Simulation summary

PtCoSi [F-43m] | DFT (r2SCAN) | E_f -0.50 eV/atom